SCAN+rVV10 predicts that Nb₃Mn₈Zn in P3m1 (remark: doubtful: it includes the strain energy of another functional's geometry) has a heat of formation of 0.1 eV per atom.
DFT (PBEsol) predicts that C24H14N2O2Se2 in P21/c (remark: doubtful: it includes the strain energy of another functional's geometry) has a heat of formation of 0.0 eV per atom.
RPA@r2SCAN predicts that Ta₄Ni₃ in P6/mmm has a heat of formation of -0.2 eV per atom.
DFT (PBEsol) predicts that ZnIn₄P₄S in R3m has a heat of formation of -0.3 eV per atom.
N12 predicts that ZnMoF₆ in R3̄ (remark: doubtful: it includes the strain energy of another functional's geometry) has a heat of formation of -2.4 eV per atom.
r2SCAN meta-GGA gives MgZr₄Co₅ in P4/mmm (remark: doubtful) a heat of formation of -0.3 eV per atom.
DFT (PBEsol) predicts that V₂InO₆ in C2/m has a heat of formation of -2.2 eV per atom.
r2SCAN meta-GGA predicts that VAu₆Ni in P4/mmm has a heat of formation of 0.0 eV per atom.